First-principles data

| crystal | symmetry | functional | computed VBM–CBM gap [eV] |
|---|---|---|---|
| low-temperature lithium orthoarsenate | - | DD-r2SCANH with spin-orbit coupling | 8.8 |
| HgCd7In16Br32 | C2/m | HSEsol | 2.4 |